Computed values

tetragonal CaCdHg6S8 (#111) by GGA-PBE (remark: doubtful: the gap is so narrow that the bands may be inverted) => harmonic average of the effective mass of holes over crystal directions 0.129 mₑ
monoclinic Al3Ga2InSb6 (#6) by PET-OMat-S+D3(BJ) (machine-learned potential) => ΔE_f -0.06 eV per atom
trigonal Cu2PtRh (#156) by GGA-PBEsol => ΔE_f 0.04 eV per atom
trigonal AlAs3Sb2 (#156) by PET-OMat-S (machine-learned potential) => ΔE_f -0.01 eV per atom
tetragonal BiCsMg (#129) by PET-OMAD-S (machine-learned potential) => ΔE_f -0.52 eV per atom
monoclinic In2O7Si2 (#12), (100)-plane biaxial strain: +1.5% by HSE06@PBE => theoretical band-gap energy 4.81 eV
rhombohedral BiLiO3 (#167) by GGA-PBEsol (remark: doubtful: it includes the strain energy of another functional's geometry) => ΔE_f -1.24 eV per atom
monoclinic HfO8V3 (#10) by PET-OMat-S (machine-learned potential) => mean atomic volume 10.9 A^3/atom
cubic CoCr4O8Zn (#216) by PET-OMat-S (machine-learned potential) => bulk modulus B 171 GPa
orthorhombic Mo3S4Se4Ti (#25), ε_biax = +3% in the (010) plane, all other strains zero by r²SCAN (remark: doubtful: the average over energy may be far from the value at the Fermi level itself, and can even change the other way) => DOS near E_F (about ±0.4 eV) 0.303 states/eV per atom
hexagonal C3Si2Ti (#186) by PET-MAD-S 1.6 (machine-learned potential) => ΔE_f -0.26 eV per atom
hexagonal MoSeTe (#187), uniaxially strained by +2.25% along [1-100] by PBE+D3(BJ) => mean atomic volume 22.0 A^3/atom
tetragonal CdHgTe2 (#115) by GGA-PBE => mean atomic volume 37.2 A^3/atom
rhombohedral AsBInSb (#160) by PBE+D3(BJ) => mean atomic volume 20.9 A^3/atom
monoclinic RhRu (#5), pressurized to 4 GPa by GGA-PBEsol => DOS near E_F (about ±0.2 eV) 0.926 states/eV per atom
triclinic CdMgO3Zn (#1), ordering with P1 symmetry, 53% of pairs unlike by SevenNet-l3i5 (machine-learned potential) => ΔE_f -1.66 eV per atom